Calculated properties

At the HSE06 level, monoclinic AlIn2O6Sc (space group C2/m) shows a cell volume per atom of 11 A^3/atom.

At the HSE06 level, CsCl-type InLa shows a density of states within about 0.2 eV of the Fermi energy of 0.323 states/eV per atom and an average Fermi velocity of 5.256 10⁵ m/s.

According to SCAN, TaRh2Cu (space group Pmmm) has a density of states within about 0.2 eV of the Fermi energy of 0.357 states/eV per atom and an average Fermi velocity of 3.264 10⁵ m/s.

At the PBEsol level, trigonal ordered Sc0.5In0.25Ga0.25N (space group P3m1) (+1.6% uniaxial strain along [0001], other dimensions held) shows a strain energy of 1.579 meV atom⁻¹ and a uniaxial tensile stress (negative in compression) of 2.729 GPa.

At the PBEsol level, monoclinic ordered In0.75Ga0.25Te0.25S0.75 (space group Pm) (+1% biaxial strain in the (001) plane) shows a cell volume per atom of 25 A^3/atom.

According to LDA, monoclinic Al2BiSbTe4 (space group P2/m) has a density of states within about 0.2 eV of the Fermi energy of 0.449 states/eV per atom.

At the HSE06 level, rhombohedral LaSTeTl (space group R3m) shows a theoretical band gap Eg of 2.1 eV.

At the HSE06 level, SrMn2Sb2 (space group P-3m1) (remark: not the ground state; doubtful: it relaxed to a cell whose proportions differ from the given one's by over 8%) shows a cell volume per atom of 30 A^3/atom.

According to LC-ωPBE+SOC, tetragonal Na2RbSe4Ta (space group I-42m) (at 4 GPa) has a theoretical minimum direct band gap of 7.432 eV.

At the HSE06 level, monoclinic ordered FrCs0.5K1.5Br3 (space group C2/m) shows a theoretical band gap Eg of 5.2 eV.

According to PBEsol+DMFT, LaRu2Sb2 (space group I4/mmm) has a theoretical band gap Eg of 0.0 eV.

At the HSE06 level, orthorhombic C3OV4 (space group Cmmm) shows a cell volume per atom of 9 A^3/atom.